First-principles data

Within r2SCAN with HSE06 band edges, In vacancy in hexagonal InGaO3 [P63/mmc] is found to have a no. of unpaired e⁻ (charge -2) of 1 and a no. of unpaired e⁻ (charge -3) of 0.00.
The (110) surface of ScHfCoIr [F-43m] (ending in ScHfCoIr over ScHfCoIr) was studied in r2SCAN, where its local magnetic moment of the topmost Co atoms equals 1.47 Bohr magnetons.
Within r2SCAN, Zr$_2$InC MAX phase(0001) surface [P6$_3$/mmc] (terminated by Zr over C and, on the other side, terminated by In over Zr) is found to have a mean specific surface energy of 1.74 J m-2 and an average of the principal surface stresses (mean of both faces, tension positive) of 2.4 N/m.
The (101) facet of Hf-Al compound Hf$_2$Al [I4/mcm] (terminated by Hf over Al) was studied in r2SCAN, where its work function equals 3.76 eV.
Within HSE06, the (011) facet of potassium iron oxide K$_4$Fe$_2$O$_5$ [P2$_1$/c] (terminated by O over K, from the bulk band edges) is found to have an ionisation energy of 4.12 eV.
A Rh-on-Mo substitution in 2H-MoS$_2$ was studied in HSE06, where its PL band width W(300 K) for electron capture by the 0 state equals 0.20 eV.
A random alloy of Ta1.5Fe0.5B [I4/mcm] was studied in r2SCAN (remark: The cell didn't keep the structure that is given, since the atoms of one kind of site moved 0.27 Å together, so its values are those of a distorted form), where its mixing energy equals 119.8 meV per atom, its interaction parameter of mixing Ω$_{mix}$ equals 0.958 eV per shared site, its net spin moment m$_s$ equals 0.36 μ_B/atom, its crystallographic density D$_x$ equals 13.55 g/cm^3 and its volume in excess of the Vegard's law prediction equals 2.5 %.
Within r2SCAN, the (001) surface of LaMnIrSi2 [I-4m2] (ending in half a plane of La over Si) is found to have a half the trace of the surface stress tensor (tensile positive) of 1.0 N/m.
Within r2SCAN, the (10-11) surface of V2AlC [R3m] (ending in V over Al) is found to have a work function of 3.89 eV.
Within r2SCAN with HSE06 band edges, a Mn-on-Y substitution in zircon-type YVO$_4$ is found to have a PL band width W(300 K) for electron capture by the 0 state of 0.75 eV.
Within r2SCAN, the (100) facet of lutetium chromium carbide Lu$_2$Cr$_2$C$_3$ [C2/m] (terminated by Lu over Cr) is found to have a work function of 3.69 eV.
A neutral O vacancy in α-BiNbO$_4$ (in the oxygen-rich limit, 8e position at fractional coordinates 0.08, 0.1, 0.91) was studied in r2SCAN, where its ΔE$_f$ equals 4.29 eV.
Within r2SCAN, a small hole polaron in tungsten oxide WO$_3$ [P2$_1$/c] is found to have an energy gain upon self-trapping of 0.39 eV, a trap level above the valence band edge of 1.19 eV, a distortion energy E$_{dist}$ of 0.80 eV and a hopping barrier of 0.08 eV.
Al(OH)$_2$I·2H$_2$O(100) surface [C2/c] (terminated by half a plane of H over H) was studied in r2SCAN+rVV10, where its calculated surface gap equals 4.46 eV.
A neutral Y vacancy in yttrium gallium garnet (Y$_3$Ga$_5$O$_{12}$) (under yttrium-rich conditions) was studied in r2SCAN, where its ΔE$_f$ equals 15.23 eV.
An isolated Mn impurity in B2 FeRh [Pm-3m] was studied in r2SCAN (remark: it replaces Fe; with a chemical potential of -0.46 eV for the replaced atom), where its enthalpy of dissolution of the solute from its elemental form equals -1.08 eV.